{"compound": "V₂Al", "space_group": "Cmcm", "system": "at 3 GPa", "method": "DFT-r2SCAN", "density of states within about 0.2 eV of the Fermi energy [states/eV per atom]": 0.804}
{"compound": "Cd₃Sc₃As₃Se₂S", "space_group": "Cm", "method": "DFT-r2SCAN", "theoretical energy gap [eV]": 1.95}
{"compound": "ordered Cd₀.₅Zn₀.₅Te", "space_group": "I4̄2d", "method": "DFT-HSE06", "theoretical minimum direct band gap [eV]": 1.808}
{"compound": "ordered In₀.₈Al₀.₂Sb", "space_group": "I4̄m2", "system": "+2.25% shear strain between [110] and [001]", "method": "DFT-r2SCAN", "remark": "without LO-TO splitting", "highest phonon wavenumber at q = 0 (without LO–TO splitting) [cm-1]": 305}
{"compound": "Rb₂CaCdAs₂", "space_group": "P4̄m2", "method": "DFT-PBEsol", "remark": "doubtful", "average electronic part of the relative permittivity": 8.248, "κ_l,avg (300 K) [W m⁻¹ K⁻¹]": 1.449, "in-plane (⊥ c) lattice thermal conductivity at 300 K [W m⁻¹ K⁻¹]": 1.749, "c-axis phonon thermal conductivity κ_ph at T = 300 K [W m⁻¹ K⁻¹]": 0.851, "average lattice thermal conductivity of the isotopically pure crystal at 300 K [W m⁻¹ K⁻¹]": 1.457, "direction-averaged n(0)": 2.872}
{"compound": "Gd₃RbNa₂S₆", "space_group": "C2/m", "method": "DFT-PBEsol", "remark": "without LO-TO splitting", "highest phonon wavenumber at q = 0 (without LO–TO splitting) [cm-1]": 270}
{"compound": "LaLi₅F₈", "space_group": "I4̄m2", "method": "MN12-SX", "theoretical energy gap [eV]": 9.27}
{"compound": "KRb₂VO₄", "space_group": "I4̄2m", "system": "at 2.5 GPa", "method": "DFT-HSE06", "theoretical energy gap [eV]": 5.32}
{"compound": "BaMg₃La₂", "space_group": "P4/mmm", "method": "r²SCAN+SOC", "E_f [eV atom⁻¹]": -0.09}
{"compound": "TiHg", "space_group": "Pmma", "method": "DFT-PBEsol", "density of states within about 0.2 eV of the Fermi energy [states/eV per atom]": 0.922, "average Fermi velocity [10⁵ m/s]": 2.743, "spin polarization near the Fermi level [%]": -16.46, "largest atomic spin magnetic moment [Bohr magnetons]": 0.964}
{"compound": "Ni₂CuAl₅", "space_group": "Pm", "method": "BEEF-vdW", "volume per atom [Å³ per atom]": 13.7}
{"compound": "MgZnCd₂Te₄", "space_group": "Cm", "method": "GLLB-SC", "theoretical energy gap [eV]": 1.91}
{"compound": "cubic cadmium peroxide", "method": "DFT-HSE06", "remark": "without LO-TO splitting", "highest phonon wavenumber at q = 0 (without LO–TO splitting) [cm-1]": 950}
{"compound": "TiMo₂Si₆", "space_group": "C222", "method": "PET-MAD-S 1.6 (machine-learned potential)", "volume per atom [Å³ per atom]": 13.4}
{"compound": "Pb₄CdTe₃Se₂", "space_group": "C2/m", "method": "DFT-PBEsol", "E_f [eV atom⁻¹]": -0.39}
{"compound": "La2AsTe", "space_group": "R-3m", "system": "-0.5% biaxial strain in the (11-20) plane", "method": "DFT-r2SCAN", "unit cell dimension c [angstrom]": 22.28, "density [g/cc]": 6.280, "average nearest-neighbor distance [angstrom]": 3.104, "minimum distance from As to its nearest neighbors [angstrom]": 3.045, "longest center-to-vertex distance in the As coordination polyhedron [angstrom]": 3.059, "lattice strain perpendicular to the (112̄0) planes [%]": 0.388}
{"compound": "double perovskite Ba₂ScNbO₆", "space_group": "Fm3̄m", "system": "at 4 GPa", "method": "PET-OMat-S (machine-learned potential)", "κ_l,avg (300 K) [W m⁻¹ K⁻¹]": 6.446, "average lattice thermal conductivity of the isotopically pure crystal at 300 K [W m⁻¹ K⁻¹]": 6.462}
{"compound": "TaRu₃Si₂", "space_group": "P4/mmm", "method": "DFT-HSE06", "density of states within about 0.2 eV of the Fermi energy [states/eV per atom]": 0.407}
{"compound": "W2VB4", "space_group": "Immm", "method": "PBEsol+DMFT", "largest lasting magnetic moment of any d shell in the paramagnetic regime [Bohr magnetons]": 0.130, "instantaneous d-shell moment (maximum over sites) [Bohr magnetons]": 1.786, "m*/m_band": 1.101}
{"compound": "Pt4I3Br5", "space_group": "P1", "method": "DFT-PBEsol", "volume per atom [Å³ per atom]": 29.4}
{"compound": "Cu₂Al₂Se₃Te", "space_group": "C2", "method": "PET-MAD-S 1.6 (machine-learned potential)", "G_H [GPa]": 26.20, "Hill-averaged Young's modulus [GPa]": 68.85, "Poisson's ratio ν_H in the Hill approximation": 0.314, "longitudinal wave speed c_L in a polycrystal [km/s]": 4.428, "polycrystalline shear wave velocity [km/s]": 2.307, "Debye characteristic temperature from elastic data [K]": 270.2}
{"compound": "Ni2Ga2Sn", "space_group": "P-3m1", "method": "PBEsol+DMFT", "largest lasting magnetic moment of any d shell in the paramagnetic regime [Bohr magnetons]": 0.020, "instantaneous d-shell moment (maximum over sites) [Bohr magnetons]": 0.953, "m*/m_band": 1.123}
{"compound": "LiFe₂IO₆", "space_group": "R3", "method": "SevenNet-0 (machine-learned potential)", "volume per atom [Å³ per atom]": 11.8}
{"compound": "CuAl3Ga2O8", "space_group": "Imm2", "method": "DFT-PBEsol", "K_0 [GPa]": 194}